Q: What does PBEsol+D3(BJ) give for a neutral Zn-site vacancy in S1 Se1 Zn2 (space group P-4m2) (under -0.8% of biaxial strain in the (001) plane, 32-atom cell, from the pure elements) (remark: doubtful: it includes the strain energy of another functional's geometry)?
A: The energy of formation is 3.60 eV.

Task: estimate the WC result for Sb4 Se1 Te5(010) surface (space group C2/m) (4.2 Å film).
Answer: ionization potential 4.84 eV